non-spin-polarized r2SCAN+rVV10//rev-vdW-DF2 run on reaction Ta((CH3)3CNH)(NH2)* + H* → Ta(NH2)* + (CH3)3CNH2* on ε-TaN(10-11) (remark: the same calculation in rev-vdW-DF2 missed its lab check; these minima needn't be the lowest) finished: ΔE‡_fwd relative to the local minimum adjoining the TS on the reactant side = 2.094 eV, reverse barrier height measured from the first local minimum past the saddle point = 0.348 eV